When the (433) twin boundary in β-Sn is calculated with r2SCAN meta-GGA (remark: r2SCAN puts another bulk phase lower; a lower structure may exist; may depend on the cell's size; the boundary is a wide layer), the radius of the largest empty sphere, measured to the nearest atom center is 2.75 Å.
When the asymmetric 43.2° grain boundary (5 -8 4)/(-10 -2 1) (Σ35) in CsCl-type NiAl is calculated with r2SCAN meta-GGA (remark: may depend on the cell's size), the largest void radius, taken to atomic centers with no atomic radius subtracted is 2.09 Å.
We ran r2SCAN meta-GGA on the Σ67 (776)[1-10] symmetric tilt grain boundary in bcc W and found that its radius of the largest empty sphere, measured to the nearest atom center is 2.21 Å.
When the Σ59 (553)[1-10] symmetric tilt grain boundary in fluorite NiSi2 is calculated with r2SCAN meta-GGA, the radius of the largest empty sphere, measured to the nearest atom center is 2.50 Å.